## Pb4SCl6 (space group Cm)
r²SCAN+rVV10 results
ρ: 6.09 g/cm^3
decomposition energy (negative if stable): 24 meV atom⁻¹
cohesive energy: 3.42 eV per atom
lab value: Pb4SCl6 (orthorhombic): density = 6.08 g/cm³ (directly measured density)